{"compound": "MgSnN2", "space_group": "R3m", "method": "PET-OMat-S (machine-learned potential)", "E_form [eV per atom]": -0.3}